Computed values

| Formula | Symmetry | Theory | Calculated band gap [eV] |
|---|---|---|---|
| Hf2ON2 | Immm | evGW0 | 2.20 |
| Ge2S3F2 | C2221 | r2SCAN+rVV10 | 2.03 |
| Cs2NiAs2 | Cmcm | r2SCAN | 0.62 |
| Ba3SrAl2Os2O12 | Pn-3m | HSE06 | 1.84 |
| CoFeSc2GaO7 | Pmma | r2SCAN+U | 2.24 |
| NaAgFe2S4 | P21 | HSE06 | 2.16 |
| Ca2TiVN4 | R-3m | r2SCAN | 0.00 |
| BaMnO2 | C2/c | HSE06 | 1.53 |